Calculations on BZr in Pnma, #62 with DFT-PBE yield a net moment of 0.00 μB/atom.
Calculations on IrPSe in Pbca, #61 with HSE06+D3 yield a net moment of 0.00 μB/atom.